Computed values

Q: What does harmonic transition-state theory on optB88-vdW//rev-vdW-DF2 give for the reaction HCl* → Cl* + H* on Rh(111) precovered with 7.9 CO per nm² (1.01 nm² cell) (remark: the same calculation in rev-vdW-DF2 missed its lab check on clean surfaces' barriers; any barrier to entering the layer is left out)?
A: The log10(s$_r$) at 300 °C, with s$_r$ the reactive sticking coefficient without blocking by the layer is -0.9.

Q: What does harmonic transition-state theory on r2SCAN+rVV10//rev-vdW-DF2 give for AlHI$_2$(ads) → AlI$_2$(ads) + H(ads) on the Mo(110) surface (remark: the same calculation in rev-vdW-DF2 missed its lab check on barriers; no saddle, as the path falls straight to the products; a reactant or product has no intact minimum; further bonds break past the saddle)?
A: The log10 of the reactive sticking coefficient at 300 °C is 0.0.